Calculated properties

| crystal | case | method | remark | result |
|---|---|---|---|---|
| β-Si₃N₄(0001) with NH₂ and NH coverages of 6.0 and 6.0 nm⁻² | band of the less bonded N-H stretch of hydrogen-bonded NH2 bonded to Hf and Si (one mode per cell) at the reacting site before the step N-HfCl3* + N2H4 → N-HfCl2(NHNH2)* + HCl (earlier: HfCl4 binds at N-H and loses Cl as HCl), 1.5 nm² supercell | r2SCAN+rVV10 | not checked against measurements | infrared intensity (per cell, field normal to the surface) 0.0 km/mol |
| H-passivated Si(100)-2×1 surface made up of H–Si–Si–H dimers | band of the C-O stretch of O bonded to C and Ir (mixed with the antisymmetric deformation of CH3 bonded to C; C-C stretch of CH bonded to two C; the lower in wavenumber of 2 such; one mode per cell) at the reacting site after the step Si-H* + Ir(acac)3 → Si-Ir(acac)2* + Hacac, 1.2 nm² supercell | rev-vdW-DF2 | not checked against measurements; the product may have lower forms | infrared intensity (per cell, field normal to the surface) 0.0 km/mol |
| a-InGaZnO₄ terminated by OH at an areal density of 6.9 nm⁻² | band of the bend of OH bonded to Ga and W (the 3rd highest in wavenumber of 3 such; one mode per cell) at the reacting site after the step O-WF5* + H2O → O-WF4(OH)* + HF (earlier: WF6 binds at O-H and loses F as HF), 1.2 nm² supercell | r2SCAN+rVV10 | not checked against measurements; one small patch, and a learned potential made the glass; the product may have lower forms | infrared intensity (per cell, field normal to the surface) 12 km/mol |
| bare ruthenium (0001) substrate | band of the in-plane vibration of H bonded to three Ru (the higher in wavenumber of 2 such; one mode per cell) at the reacting site before the step NMe2* + H* → HNMe2 (earlier: HNMe2 dissociates at a bond to H), 1.0 nm² supercell | r2SCAN+rVV10 | not checked against measurements | infrared intensity (per cell, field normal to the surface) 0.2 km/mol |
| hydroxylated monoclinic HfO2(-111), with 2.3 terminal OH and 2.3 bridging OH per nm² | band of the skeletal bend at W bonded to five F and two O (mixed with the skeletal bend at Hf bonded to F and six O; one mode per cell) at the reacting site after the step O-H* + WF6 → O-WF5* + HF, 1.3 nm² cell | rev-vdW-DF2 | not checked against measurements; other bonds also changed, which the equation doesn't show; the product may have lower forms; less sure, as it couples to atoms that were held | infrared intensity (per cell, field normal to the surface) 14 km/mol |
| alpha-cristobalite SiO₂ (101) surface carrying 4.9 × 10¹⁴ single silanols/cm² | band of the bend of OH bonded to Si (mixed with the Si-O stretch of OH bonded to Si; motion of the slab's own bonds; the lower in wavenumber of 2 such; 4 modes per cell) at the reacting site before the step Ge-O-H* + HfCl4 → Ge-O-HfCl3* + HCl (earlier: GeCl4 binds at O-H and loses Cl as HCl, then H2O replaces the grafted group's Cl with OH, releasing HCl (three times)), 1.6 nm² supercell | rev-vdW-DF2 | not checked against measurements | infrared intensity (per cell, field normal to the surface) 48 km/mol |
| p(2×2) asymmetric-dimer phase of bare Ge(100) | band of the antisymmetric deformation of CH3 bonded to N (mixed with the antisymmetric deformation of CH3 bonded to C; scissor of CH2 bonded to C and N; 7 modes per cell) at the reacting site after the step Hf(NEtMe)4 → Hf(NEtMe)3* + NEtMe*, 1.3 nm² supercell | r2SCAN+rVV10 | not checked against measurements; the product may have lower forms | infrared intensity (per cell, field normal to the surface) 4.9 km/mol |
| bare molybdenum (110) substrate | band of the bend of SiH bonded to three Mo (the higher in wavenumber of 2 such; one mode per cell) at the reacting site after the step SiH3(NiPr2) → SiH3* + NiPr2*, 1.1 nm² supercell | PBEsol | not checked against measurements; the product may have lower forms | infrared intensity (per cell, field normal to the surface) 0.0 km/mol |
| saturated AlN(10-10) with one Al–NH₂ bond per topmost Al and one N–H bond per topmost N | band of the bend of NH bonded to three Al (4 modes per cell) at the reacting site before the step N-H* + HfCl4 → N-HfCl3* + HCl, 0.9 nm² supercell | PBEsol | not checked against measurements; rough, from few k-points | infrared intensity (per cell, summed over both in-plane directions) 860 km/mol |
| hydroxylated α-Al₂O₃(0001) surface with 15.3 bridging OH groups per nm² | band of the antisymmetric Mo-Cl stretch of Cl bonded to Mo (2 modes per cell) at the reacting site before the step O-MoCl4* + H2O → O-MoCl3(OH)* + HCl (earlier: MoCl5 binds at O-H and loses Cl as HCl), 1.4 nm² supercell | PBEsol | not checked against measurements; less sure, as it couples to atoms that were held | infrared intensity (per cell, field normal to the surface) 6.3 km/mol |
| Si0.5Ge0.5(100)-(2×1), with one H on each dimer atom | band of the Ge-H stretch of GeH bonded to three Si (one mode per cell) at the reacting site after the step Si-H* + Hf(NEtMe)4 → Si-Hf(NEtMe)3* + HNEtMe, 1.2 nm² cell | PBEsol | not checked against measurements; one random arrangement of the alloy; the product may have lower forms | infrared intensity (per cell, field normal to the surface) 10 km/mol |
| hydroxylated hexagonal La2O3(0001), with 10.0 OH per nm² | band of the O-H stretch of weakly hydrogen-bonded OH bonded to three La (the higher in wavenumber of 2 such; one mode per cell) at the reacting site before the step O-H* + O-HfCl3* → (O)2HfCl2* + HCl (earlier: HfCl4 binds at O-H and loses Cl as HCl), 1.2 nm² cell | r2SCAN+rVV10 | not checked against measurements; one of several forms of this termination | infrared intensity (per cell, field normal to the surface) 22 km/mol |
| bare aluminum (111) substrate | band of the Al-N stretch of N bonded to Al and two C (mixed with the symmetric N-C stretch of CH3 bonded to N; one mode per cell) at the reacting site after the step Hf(NMe2)4 → Hf(NMe2)3* + NMe2*, 1.1 nm² supercell | rev-vdW-DF2 | not checked against measurements; the product may have lower forms | infrared intensity (per cell, field normal to the surface) 2.6 km/mol |